Q: What does r2SCAN+rVV10 shifted to the HSE06 gap give for monoclinic As2Na2Se5 (C2/m, No. 12)?
A: The index of refraction n for 589 nm light is 3.00.

Task: estimate the r2SCAN + spin-orbit coupling result for tetragonal Ga3MoNi12 (P4/mmm, No. 123).
Answer: magnetocrystalline anisotropy constant -0.042 MJ/m³ and magnetic anisotropy energy (MAE) -0.0095 meV per magnetic atom

Task: estimate the r2SCAN+rVV10 with HSE06 band edges result for cubic antiperovskite Ca3PN(110)/tetragonal Pb2ZrTiO6(100) [perovskite (110)].
Answer: hole barrier from Ca3PN into Pb2ZrTiO6 2.53 eV and electron barrier from Pb2ZrTiO6 into Ca3PN 1.04 eV

Q: What does r²SCAN give for monoclinic AuRhY3 (P2_1/c, No. 14)?
A: The main component Vzz of the EFG tensor at Au is 20.4 ×10²¹ V/m², the EFG asymmetry (Au) is 0.56, the unsigned quadrupole coupling constant (QCC) of Au is 270 MHz and the highest Au NQR frequency is 142 MHz.

Task: estimate the r2SCAN+rVV10 shifted to the HSE06 gap result for orthorhombic Ge3Se2Te (Cmc2_1, No. 36).
Answer: absorption coefficient at 589 nm from direct transitions 28 per μm

Q: What does r²SCAN give for orthorhombic Al5CuLaPt (Imm2, No. 44)?
A: The EFG asymmetry (Cu) is 0.09.

Q: What does r2SCAN+rVV10 give for monoclinic Cl4F2IrRb2 (C2/m, No. 12)?
A: The absolute local spin moment on Ir including SOC is 0.02 μB and the total ms (with SOC) is 0.06 μB per formula unit.

Q: What does r²SCAN give for the a-Sr0.9Ga0.1O1.05/GaN interface (remark: a learned potential made the glass)?
A: The mass density of the insulator is 4.398 g/cm3 and the gate dielectric optical permittivity ε_opt is 3.296.

Q: What does r²SCAN give for rhombohedral aluminum nitride (R3m, No. 160) (remark: signs depend on the cell's orientation)?
A: The r33^el is -0.33 pm/V, the r13^el is -0.04 pm/V and the r51^el is -0.04 pm/V.

Task: estimate the r²SCAN result for rhombohedral AuNiS2 (R-3m, No. 166).
Answer: main component Vzz of the EFG tensor at Au -45.3 ×10²¹ V/m² and EFG asymmetry (Au) 0.00

Q: What does r2SCAN+rVV10 give for rhombohedral AuCo3Sb12 (R-3, No. 148)?
A: The unsigned quadrupole coupling constant (QCC) of Au is 18.3 MHz and the highest Au NQR frequency is 9.13 MHz.

Task: estimate the r²SCAN result for tetragonal CrFeNb2 (P4/mmm, No. 123).
Answer: TC 483 K and magnon bandwidth W 378 meV

Task: estimate the r2SCAN with HSE06 band edges result for the W_Sb defect in trigonal BaNbO6Sb (P-31c, No. 163) (remark: further charges may be stable).
Answer: classical hole capture barrier from the configuration coordinate diagram (initial charge 0) 1.66 eV

Q: What does r2SCAN+U+rVV10 give for monoclinic Cl6CoCsPu (P2_1, No. 4)?
A: The convex hull distance ΔE_hull is 68 meV per atom, the volumetric mass density is 3.98 g/cm3 and the ΔEf with SOC is -1.896 eV per atom.

Q: What does r²SCAN give for tetragonal Au2NbV2 (I4/mmm, No. 139)?
A: The main component Vzz of the EFG tensor at Au is -10.6 ×10²¹ V/m², the EFG asymmetry (Au) is 0.07, the unsigned quadrupole coupling constant (QCC) of Au is 140 MHz and the highest Au NQR frequency is 69.9 MHz.

Task: estimate the r²SCAN result for monoclinic CoFeTe4 (P2_1/c, No. 14).
Answer: convex hull distance ΔE_hull 47 meV per atom, cohesion energy 3.16 eV per atom, DOS at EF 0.26 per eV per atom, unenhanced Sommerfeld coefficient γ 3.66 mJ/(mol K²), volumetric mass density 7.77 g/cm3 and ΔEf with SOC -0.074 eV per atom

Task: estimate the r²SCAN result for trigonal GeInIrO6 (P-31c, No. 163).
Answer: main component Vzz of the EFG tensor at Ir 8.17 ×10²¹ V/m², EFG asymmetry (Ir) 0.00, unsigned quadrupole coupling constant (QCC) of Ir 161 MHz and highest Ir NQR frequency 80.6 MHz

Task: estimate the r2SCAN with HSE06 band edges result for V on Zr's site in Ag2Zr(SeO3)2F2 (Cmce) (in equilibrium with the phases into which the crystal would decompose).
Answer: formation energy ΔEf with the Fermi level at the center of the bandgap 1.41 eV

Task: estimate the r2SCAN + spin-orbit coupling result for tetragonal CrIrNi6 (I4/mmm, No. 139).
Answer: mL(Ir) with spins along the c direction 0.113 μB, μ_orb of Cr (spins ∥ a) 0.014 μB and μ_orb of Ir (spins ∥ a) 0.115 μB

Task: estimate the r²SCAN result for trigonal O6RhSrTe (P312, No. 149).
Answer: root mean square atomic displacement (Sr, ∥ c, 298 K) 0.075 Å, root-mean-square displacement of strontium perpendicular to the c axis at 298 K 0.092 Å, root mean square atomic displacement (Rh, ∥ c, 298 K) 0.075 Å, root-mean-square displacement of rhodium perpendicular to the c axis at 298 K 0.060 Å, root mean square atomic displacement (Te, ∥ c, 298 K) 0.075 Å and root-mean-square displacement of tellurium perpendicular to the c axis at 298 K 0.060 Å

Task: estimate the r²SCAN result for orthorhombic B3IrV (Cmcm, No. 63).
Answer: unsigned quadrupole coupling constant (QCC) of Ir 93.5 MHz and highest Ir NQR frequency 48.8 MHz

Task: estimate the r²SCAN result for tetragonal CoMn2Pt9 (P4/mmm, No. 123).
Answer: average volume of manganese atoms by Bader partitioning 9.5 Å^3, average volume of cobalt atoms by Bader partitioning 9.8 Å^3 and average volume of platinum atoms by Bader partitioning 16.5 Å^3

Task: estimate the r2SCAN+rVV10 with HSE06 band edges result for α-silicon nitride-type Si3N4(10−10) with a Sb(0001) overlayer.
Answer: n-type Schottky barrier height 3.24 eV

Task: estimate the r²SCAN result for tetragonal ErN2PaSe (I4mm, No. 107) (remark: 4f levels left out).
Answer: ΔEf with SOC -2.069 eV per atom

Task: estimate the r²SCAN result for Mg17PtAl11 (Cm).
Answer: main component Vzz of the EFG tensor at Pt 2.98 ×10²¹ V/m² and EFG asymmetry (Pt) 0.76

Task: estimate the r2SCAN+rVV10 result for orthorhombic AuBa2InTe5 (Cmc2_1, No. 36).
Answer: main component Vzz of the EFG tensor at Au 31.7 ×10²¹ V/m², EFG asymmetry (Au) 0.14, unsigned quadrupole coupling constant (QCC) of Au 420 MHz and highest Au NQR frequency 211 MHz

Q: What does r2SCAN + spin-orbit coupling give for monoclinic MnS4V (C2/m, No. 12)?
A: The magnetocrystalline anisotropy constant is 0.023 MJ/m³, the magnetic anisotropy energy (MAE) is 0.0077 meV per magnetic atom, the magnetic anisotropy field HK is 0.13 T, the dimensionless magnetic hardness (κ) is 0.39 and the BH_max limit is 32 kJ/m³.

Q: What does r²SCAN give for the 193Ir Mössbauer spectrum of Hf2RhIrGe2 (Pmc21)?
A: The Ir Mössbauer ΔEQ is -1.49 mm/s, the main component Vzz of the EFG tensor at Ir is -8.74 ×10²¹ V/m² and the EFG asymmetry (Ir) is 0.83.

Task: estimate the HSE result for monoclinic Cl8Fe2SrTl (C2/m, No. 12).
Answer: calculated bandgap energy 0.3 eV

Q: What does r²SCAN give for NbAuAl (I4mm)?
A: The unsigned quadrupole coupling constant (QCC) of Au is 102 MHz and the highest Au NQR frequency is 51.2 MHz.

Task: estimate the HSE result for BaLaCr2O8 (C2).
Answer: maximum absolute local magnetic moment on Cr (atomic-sphere integration) 0.78 μB

Task: estimate the r2SCAN + spin-orbit coupling result for monoclinic Ir4Ni3V2 (C2/m, No. 12).
Answer: orbital magnetic moment of vanadium with spins along [−0.80 0 1] -0.008 μB and orbital magnetic moment of vanadium with spins along [1 0 0.93] -0.006 μB